When an Al substitutional on Hf paired with an interstitial Cu atom in monoclinic HfO2 (P2_1/c) (charge -1, spin 1/2, about C1 symmetry, nucleus: O with 4 Hf at 2.08 to 2.29 Å, 2.47 Å from the atom with the most spin) is calculated with HSE06 (remark: this charge is never the stable one), the a_iso(¹⁷O) is -38.8 MHz, the electron–nuclear dipolar coupling constant T for ¹⁷O (A∥ = A_iso + 2T) is -8.65 MHz, the oxygen-17 quadrupole coupling constant (QCC) is -0.84 MHz, the quadrupole asymmetry parameter is 0.83, the net spin within the atom's Voronoi cell is 0.069 electrons and the site-projected net spin of s character (PAW sphere) is 0.004 electrons.
We ran HSE06 on an Os substitutional on Ti in tetragonal SrTiO3 (I4/mcm) (charge +2, spin 1, about C1 symmetry, nucleus: O with 1 Os at 1.93 Å, 1 Ti at 2.06 Å and 2 Sr at 2.74 to 2.77 Å, 1.93 Å from the atom with the most spin) (remark: some of the distortion may be the host's own) and found that its a_iso(¹⁷O) is -4.71 MHz, its electron–nuclear dipolar coupling constant T for ¹⁷O (A∥ = A_iso + 2T) is 6.72 MHz, its oxygen-17 quadrupole coupling constant (QCC) is -4.75 MHz, its quadrupole asymmetry parameter is 0.01, its net spin within the atom's Voronoi cell is 0.161 electrons and its site-projected net spin of s character (PAW sphere) is 0.002 electrons.
We ran r2SCAN on HSE06 geometries on a Ti substitutional on Hf paired with an Y substitutional on Zr in HfZrO4 (Pc) (polar orthorhombic phase, Hf and Zr in alternate (001) planes, charge 0, spin 1/2, about C1 symmetry, nucleus: O with 1 Ti at 1.93 Å, 1 Zr at 2.29 Å and 1 Hf at 2.46 Å, 2.23 Å from the atom with the most spin) (remark: a lower, rearranged state exists; in a test radical the isotropic part was over 25% off the all-electron value) and found that its a_iso(¹⁷O) is -74.8 MHz and its electron–nuclear dipolar coupling constant T for ¹⁷O (A∥ = A_iso + 2T) is -73.8 MHz.
We ran PBEsol on HSE06 geometries on a Mg substitutional on Al paired with an Al vacancy defect in theta-Al2O3 (charge -1, spin 3/2, on the Al site with 4 O at a mean 1.77 Å and the Al site with 6 O at a mean 1.93 Å, about Cs symmetry, nucleus: O with 2 Al at 1.90 Å, with the most spin) (remark: the ground state is unsure) and found that its a_iso(¹⁷O) is -9.60 MHz, its electron–nuclear dipolar coupling constant T for ¹⁷O (A∥ = A_iso + 2T) is -36.7 MHz, its oxygen-17 quadrupole coupling constant (QCC) is -12.4 MHz and its net spin within the atom's Voronoi cell is 0.756 electrons.
We ran DD-PBE0 on HSE06 geometries on an Al substitutional on Ga paired with a Li substitutional on Ga in β-Ga2O3 (charge -1, spin 1/2, on the Ga site with 4 O at a mean 1.84 Å and the Ga site with 6 O at a mean 2.00 Å, about C1 symmetry, nucleus: O with 2 Ga at 1.78 to 1.84 Å and 1 Li at 1.83 Å, 2.94 Å from the atom with the most spin) and found that its a_iso(¹⁷O) is -2.89 MHz, its electron–nuclear dipolar coupling constant T for ¹⁷O (A∥ = A_iso + 2T) is -3.01 MHz, its oxygen-17 quadrupole coupling constant (QCC) is -5.90 MHz and its net spin within the atom's Voronoi cell is 0.015 electrons.
We ran DD-PBE0 on HSE06 geometries on a Zr substitutional on La in hexagonal La2O3 (charge 0, spin 1/2, about Cs symmetry, nucleus: O with 1 Zr at 2.17 Å and 3 La at 2.47 to 2.59 Å, 2.17 Å from the atom with the most spin) (remark: this charge is never the stable one) and found that its a_iso(¹⁷O) is -12.1 MHz, its electron–nuclear dipolar coupling constant T for ¹⁷O (A∥ = A_iso + 2T) is -1.59 MHz, its oxygen-17 quadrupole coupling constant (QCC) is -0.66 MHz and its net spin within the atom's Voronoi cell is 0.018 electrons.
When a Ni substitutional on Zr in monoclinic ZrO2 (P2_1/c) (charge -2, spin 1, about C1 symmetry, nucleus: O with 2 Zr at 2.01 to 2.09 Å and 1 Ni at 2.11 Å, 2.11 Å from the atom with the most spin) is calculated with DD-PBE0 on HSE06 geometries, the a_iso(¹⁷O) is -20.0 MHz, the electron–nuclear dipolar coupling constant T for ¹⁷O (A∥ = A_iso + 2T) is -3.71 MHz, the oxygen-17 quadrupole coupling constant (QCC) is -1.82 MHz and the net spin within the atom's Voronoi cell is 0.036 electrons.
We ran r2SCAN on HSE06 geometries on a Zr substitutional on Si paired with an interstitial Li atom in α-quartz SiO2 (charge 0, spin 1/2, about C2 symmetry, nucleus: O with 2 Si at 1.62 Å, 3.51 Å from the atom with the most spin, mean of 2 alike) (remark: in a test radical the isotropic part was over 25% off the all-electron value) and found that its a_iso(¹⁷O) is -3.09 MHz and its electron–nuclear dipolar coupling constant T for ¹⁷O (A∥ = A_iso + 2T) is -0.50 MHz.
When a Ca substitutional on Y paired with a N substitutional on O in cubic Y2O3 (charge +1, spin 1/2, on the Y site with 6 O at a mean 2.28 Å, about C1 symmetry, nucleus: O with 1 N at 1.39 Å, 1 Ca at 2.32 Å and 2 Y at 2.44 to 2.52 Å, 1.39 Å from the atom with the most spin) is calculated with DD-PBE0 on HSE06 geometries, the a_iso(¹⁷O) is -22.0 MHz, the electron–nuclear dipolar coupling constant T for ¹⁷O (A∥ = A_iso + 2T) is -36.8 MHz, the oxygen-17 quadrupole coupling constant (QCC) is -11.5 MHz and the net spin within the atom's Voronoi cell is 0.204 electrons.
When a Tc substitutional on Ga in monoclinic InGaZnO4 (P2/m) (Ga and Zn ordered in rows, charge 0, spin 2, about Cs symmetry, nucleus: O with 1 Ga at 1.84 Å, 1 Zn at 1.99 Å and 1 Tc at 2.03 Å, 2.03 Å from the atom with the most spin, mean of 2 alike) is calculated with HSE06, the a_iso(¹⁷O) is -9.24 MHz, the electron–nuclear dipolar coupling constant T for ¹⁷O (A∥ = A_iso + 2T) is 1.12 MHz, the oxygen-17 quadrupole coupling constant (QCC) is 4.02 MHz, the quadrupole asymmetry parameter is 0.50, the net spin within the atom's Voronoi cell is 0.148 electrons and the site-projected net spin of s character (PAW sphere) is 0.004 electrons.
We ran r2SCAN on HSE06 geometries on a La substitutional on Hf paired with an interstitial H atom in hafnon (HfSiO4) (charge +2, spin 1, about C1 symmetry, nucleus: O with 1 Si at 1.66 Å and 2 Hf at 2.20 to 2.31 Å, 7.76 Å from the atom with the most spin) (remark: the defect's images may have set the spin's place; in a test radical the isotropic part was over 25% off the all-electron value) and found that its a_iso(¹⁷O) is -36.4 MHz and its electron–nuclear dipolar coupling constant T for ¹⁷O (A∥ = A_iso + 2T) is -30.8 MHz.
We ran HSE06 on a F substitutional on O paired with a F substitutional on O in tetragonal ZrSiO4 (I4_1/amd) (charge +1, spin 1/2, about C2 symmetry, nucleus: O with 1 Si at 1.63 Å and 2 Zr at 2.14 to 2.25 Å, 4.28 Å from the atom with the most spin, mean of 2 alike) (remark: this charge is never the stable one) and found that its a_iso(¹⁷O) is -1.05 MHz, its electron–nuclear dipolar coupling constant T for ¹⁷O (A∥ = A_iso + 2T) is -0.15 MHz, its oxygen-17 quadrupole coupling constant (QCC) is -2.74 MHz, its quadrupole asymmetry parameter is 0.87 and its net spin within the atom's Voronoi cell is 0.001 electrons.
When a B substitutional on Mg paired with an O vacancy defect in cubic MgO (Fm-3m) (charge 0, spin 1/2, about Cs symmetry, nucleus: O with 5 Mg at 1.96 to 2.05 Å, 2.81 Å from the atom with the most spin, mean of 2 alike) is calculated with PBEsol on HSE06 geometries, the a_iso(¹⁷O) is -26.3 MHz, the electron–nuclear dipolar coupling constant T for ¹⁷O (A∥ = A_iso + 2T) is -4.70 MHz, the oxygen-17 quadrupole coupling constant (QCC) is 1.52 MHz and the net spin within the atom's Voronoi cell is 0.038 electrons.
When an Ag substitutional on Zn paired with an interstitial H atom in wurtzite ZnO (charge +1, spin 1/2, about Cs symmetry, nucleus: O with 4 Zn at 1.99 to 2.00 Å, 2.99 Å from the atom with the most spin) is calculated with DD-PBE0 on HSE06 geometries (remark: sensitive to the k-mesh), the a_iso(¹⁷O) is -3.76 MHz, the electron–nuclear dipolar coupling constant T for ¹⁷O (A∥ = A_iso + 2T) is -1.74 MHz, the oxygen-17 quadrupole coupling constant (QCC) is -0.64 MHz and the net spin within the atom's Voronoi cell is 0.010 electrons.
We ran r2SCAN on HSE06 geometries on a Co substitutional on Ti in anatase (TiO2) (charge 0, spin 1/2, about C2v symmetry, nucleus: O with 1 Co at 1.92 Å and 2 Ti at 1.92 Å, 1.92 Å from the atom with the most spin) (remark: a lower, rearranged state exists; in a test radical the isotropic part was over 25% off the all-electron value) and found that its a_iso(¹⁷O) is 0.65 MHz and its electron–nuclear dipolar coupling constant T for ¹⁷O (A∥ = A_iso + 2T) is 0.69 MHz.